ZrSi₂(100) slab (space group Cmcm, orthorhombic), 7.3 Å film | GGA-PBEsol | E_vac − EF 4.49 eV; vs experimental value: ZrSi2 (Cmcm): work function 3.9 eV (approximate mid-value of reported values)
YPdGa (space group Pnma), (001) surface, 7.5 Å film | HSE | E_vac − EF 3.18 eV